Compound; Space group; System; Functional; Remark; Result
the gas-phase dissociation MoCl2I → MoCl2 + I; -; -; ωB97M-V//ωB97X-D3(BJ); not checked against measurements; bond strength (BDE, 0 K) 2.49 eV
reaction Ti(N(CH3)2)3Cp(g) + 2 SiHCl3(g) + 3 H2(g) → TiSi2(s) + 3 CH3NCH2(g) + 5/2 C2H4(g) + 6 HCl(g); -; -; r2SCAN+rVV10//rev-vdW-DF2; this method missed its lab check, putting depositions too far uphill; "electronic contribution to the reaction energy 9.38 eV; Gibbs free energy of reaction at 200 °C and 1 bar partial pressure of each gas 4.94 eV; Gibbs free energy of reaction at 300 °C and 1 bar partial pressure of each gas 4.06 eV; Gibbs free energy of reaction at 400 °C and 1 bar partial pressure of each gas 3.20 eV"
amorphous In-Ga-Zn-O (In:Ga:Zn = 1:3:2); -; In atom (bonded to 6 O at 2.10 to 2.47 Å), defect-free, quenched sample 1; r2SCAN with semicore states; "such values missed their lab check, which had only other elements; a learned potential made the glass; the sign means little, as η is near 1"; quadrupole coupling constant C_Q of ¹¹⁵In 211 MHz
Hf2Si; I4/mcm; -; RPBE + defect scattering theory; not checked against measurements; "off-stoichiometry residual resistivity coefficient per at.% Hf excess, for Hf-rich material with V_Si vacancies at low defect concentration 31.7 uOhm cm; residual resistivity per at.% excess Si in the dilute limit, with Si_Hf antisite defects 26.8 uOhm cm"
gas-phase dissociation PHEt⁺ (rearranged) → PH + C2H5⁺; -; -; ωB97M-V//ωB97X-D3(BJ); not checked against measurements; ΔE of dissociation at 0 K 2.98 eV
silicon oxidation by aqueous H2O2 in the cluster approximation (Si-Si bond of SiH(SiH3)2-SiH3); -; 3 further explicit waters, etchant at 1 mol/L, multistep oxidation; r2SCAN-D4/SMD//B3LYP-D4; this method missed its lab check; "ΔG_RC relative to isolated reactants (T = 25 °C) 28.3 kJ mol⁻¹; Gibbs free energy of the intermediate (bond intact) relative to the separated reactants at 25 °C 85.3 kJ mol⁻¹; ΔG‡ of TS2 for Si–O formation with Si–Si cleavage, O–O cleavage and H transfer at 25 °C, measured from the separated reactants 86.1 kJ mol⁻¹; product-complex free energy at 25 °C, referenced to the free reactants -438.8 kJ mol⁻¹"
Si; Fd-3m; coherent twin boundary on (111), with 10×10²⁰ free electrons per cm³; DFT-r2SCAN; -; dilatation normal to the fault plane -0.012 Å
baddeleyite-type (P21/c) ZrO2 with Sn substituting 3.12% of the cations and uncompensated vacancies on 3.12% of the O sites; -; stress-free, one quasi-random Zr31SnO62 cell; r2SCAN+rVV10; not checked against measurements; calculated electronic band gap (counting any defect levels) 1.83 eV
amorphous In-Ga-Zn-O (In:Ga:Zn = 5:1:3); -; "O atom (neighbours In at 2.16 Å (which has 4 O), In at 2.17 Å (5 O), In at 2.23 Å (6 O), In at 2.23 Å (6 O); 3.74 Å from the defect) at an O vacancy (charge +1; the missing O was bonded to 4 In; nearest metals In at 2.0 Å, In at 2.3 Å, In at 2.4 Å, In at 2.6 Å and In at 3.7 Å)"; HSE06 on r2SCAN geometries; "not checked against measurements; a learned potential made the glass; it may ionize in a larger cell; this form is never the stable one in HSE06"; "Fermi contact coupling A_iso of ¹⁷O -35.0 MHz; ¹⁷O hyperfine coupling A_xx (smallest-magnitude principal value) -26.3 MHz; ¹⁷O hyperfine coupling A_yy (intermediate-magnitude principal value) -26.5 MHz; principal ¹⁷O HFCC (largest in magnitude) -52.1 MHz"
beta-Si3N4; -; (Ti_Si + v_N) complex, charge 0, spin 1/2, on the N site with 3 Si at a mean 1.73 Å, about Cs symmetry, nucleus: Ti with 4 N at 1.91 to 2.75 Å, part of the defect and with the most spin; DD-PBE0 on HSE06 geometries; "transition-metal guests' couplings missed their lab check; much of the isotropic part may be the PAW potential's error; the orbital term is left out, and may be large"; isotropic HFCC of titanium-47 19.0 MHz
slab model of the orthorhombic Pbcn Hf0.5Zr0.5O2 (010) surface (free-standing, 6 cation layers); -; indexed on a 4.9 × 5.7 × 5.2 Å cell, Hf and Zr in alternate planes, bare; HSE06 on r2SCAN+rVV10 geometries; "this method missed its lab check; the k-mesh can miss a band edge"; "IP (bulk VBM, higher-vacuum-level side) 8.76 eV; ionization energy (IE) from the bulk VBM to the lower of the two faces' vacuum levels 8.45 eV"
Ge–Ge scission by HF in aqueous media (germanium modeled as the GeH2(GeH3)–GeH3 cluster); -; 3 further explicit waters, etchant at 1 mol/L, direct path with no adduct; ωB97M-V/SMD//B3LYP-D4; "this method missed its lab check; the change with temperature is unreliable; ωB97M-V's barriers for Ge and SiGe are far above those from measured etch rates"; "largest free energy barrier at 80 °C measured from the reactants or any preceding minimum 168.8 kJ mol⁻¹; log10 of the per-bond transition state theory rate in s⁻¹ at 80 °C in 1 M etchant -12.1"
HfF4 + Al(CH3)3 → Hf(CH3)F3 + Al(CH3)2F (gas-phase ligand exchange); -; -; collision-limit rate theory on PBE0-D3(BJ)//ωB97X-D3(BJ); "not checked against measurements; no saddle was found, and the real rate may be far lower; the pair may be trapped as a complex"; "common logarithm of an upper bound on the second-order rate coefficient in cm³ molecule⁻¹ s⁻¹ at 100 °C in the infinite-pressure limit -10.2; common logarithm of an upper bound on the second-order rate coefficient in cm³ molecule⁻¹ s⁻¹ at 200 °C in the infinite-pressure limit -9.9; common logarithm of an upper bound on the second-order rate coefficient in cm³ molecule⁻¹ s⁻¹ at 300 °C in the infinite-pressure limit -9.7; common logarithm of an upper bound on the second-order rate coefficient in cm³ molecule⁻¹ s⁻¹ at 400 °C in the infinite-pressure limit -9.6"
ionizing collision of an electron with a free MoF4Cl2 molecule producing MoF3Cl2 + F⁺ + 2e; -; -; ωB97M-V//ωB97X-D3(BJ); not checked against measurements; thermodynamic energy threshold E_thr at 0 K 20.43 eV
self-diffusion of Ru along the hcp-Ru (10-11)/[1-210] symmetric tilt GB; -; -; DFT-PBEsol; the same calculation in r2SCAN missed its lab check; "ruthenium vacancy formation energy 2.15 eV; energy required to form a Ru self-interstitial 5.86 eV"
a-InGaZnO4 model prepared by cooling at 270 K/ps; -; "O atom (bonded to 1 In, 1 Ga and 1 Zn; 3.82 Å from the defect) at interstitial H (charge +1; as a hydroxyl; nearest metals Zn at 2.4 Å, In at 2.6 Å, Ga at 2.6 Å, In at 2.8 Å and In at 2.9 Å)"; DFT-r2SCAN; "such values missed their lab check; a learned potential made the glass"; "¹⁷O QCC (C_Q) -5.23 MHz; quadrupole asymmetry parameter η 0.86"